DFT results

1. gaseous GeCl3(O2CH), name: trichloro(formato)germane: ωB97M-V//ωB97X-D3(BJ) O 2p AO contribution to the ionized MO (vertical ionization) 78 %, Cl 3p AO contribution to the ionized MO (vertical ionization) 11 %, H 1s AO contribution to the ionized MO (vertical ionization) 8 %, root-mean-square radius of the orbital emptied on vertical ionisation 1.7 Å